DFT results

Q: What does rev-vdW-DF2 give for the Ni_Ti defect 4.0 Å beneath the Al-terminated (110) surface of Al₃Ti?
A: The Ni height above the topmost atoms of the clean surface is -4.15 angstrom, the off-centre displacement of the nickel atom is 0.13 angstrom, the d_min(Ni–Al) is 2.53 angstrom, the AIM atomic charge q_Ni is -0.98 e and the maximum host-atom displacement is 0.09 angstrom.

Task: estimate the rev-vdW-DF2 result for one Ni atom replacing one Si atom 1.9 Å under the Si-terminated (101̄2) face of NbSi₂.
Answer: Ni height above the topmost atoms of the clean surface -2.03 angstrom, off-centre displacement of the nickel atom 0.15 angstrom, d_min(Ni–Si) 2.36 angstrom, d_min(Ni–Nb) 2.63 angstrom, AIM atomic charge q_Ni -0.54 e and maximum host-atom displacement 0.30 angstrom

Q: What does rev-vdW-DF2 give for Ni in place of one Ir atom 0.3 Å below the Al/Ir-terminated IrAl(110) surface?
A: The Ni height above the topmost atoms of the clean surface is -0.32 angstrom, the off-centre displacement of the nickel atom is 0.06 angstrom, the d_min(Ni–Al) is 2.44 angstrom, the d_min(Ni–Ir) is 2.90 angstrom, the AIM atomic charge q_Ni is -0.83 e and the maximum host-atom displacement is 0.05 angstrom.

Q: What does rev-vdW-DF2 give for Ni in place of one Si atom 4.9 Å below the Ni/Si-terminated NiSi(111) surface (indexed with b < a < c)?
A: The Ni height above the topmost atoms of the clean surface is -4.82 angstrom, the off-centre displacement of the nickel atom is 0.21 angstrom, the d_min(Ni–Si) is 2.38 angstrom, the distance between Ni and its nearest Ni neighbour is 2.44 angstrom, the AIM atomic charge q_Ni is -0.10 e and the maximum host-atom displacement is 0.25 angstrom.

Task: estimate the rev-vdW-DF2 result for a single nickel solute atom on a substitutional site 3.1 Å below the (100) surface of tungsten.
Answer: Ni height above the topmost atoms of the clean surface -3.19 angstrom, off-centre displacement of the nickel atom 0.13 angstrom, d_min(Ni–W) 2.63 angstrom, AIM atomic charge q_Ni -0.30 e and maximum host-atom displacement 0.06 angstrom

Task: estimate the rev-vdW-DF2 result for the Ni_Si defect 5.4 Å beneath the Sc-terminated (010) surface of ScSi (axes c < a < b) (remark: run without spin, though it may be magnetic).
Answer: Ni height above the topmost atoms of the clean surface -5.46 angstrom, off-centre displacement of the nickel atom 0.07 angstrom, d_min(Ni–Si) 2.34 angstrom, d_min(Ni–Sc) 2.71 angstrom, AIM atomic charge q_Ni -1.51 e and maximum host-atom displacement 0.10 angstrom

Q: What does rev-vdW-DF2 give for Si-terminated C54-TiSi₂(111) with one outermost-layer Si atom replaced by Ni (unit cell with a < b < c) (remark: the clean surface is partly reconstructed)?
A: The Ni height above the topmost atoms of the clean surface is -0.22 angstrom, the off-centre displacement of the nickel atom is 0.32 angstrom, the d_min(Ni–Si) is 2.16 angstrom, the d_min(Ni–Ti) is 2.55 angstrom, the AIM atomic charge q_Ni is -0.84 e and the maximum host-atom displacement is 0.20 angstrom.

Task: estimate the rev-vdW-DF2 result for one Ni atom replacing one Al atom 4.0 Å under the Al-terminated (110) face of Al₃Ta.
Answer: Ni height above the topmost atoms of the clean surface -3.86 angstrom, off-centre displacement of the nickel atom 0.11 angstrom, d_min(Ni–Ta) 2.63 angstrom, d_min(Ni–Al) 2.73 angstrom, AIM atomic charge q_Ni -0.87 e and maximum host-atom displacement 0.08 angstrom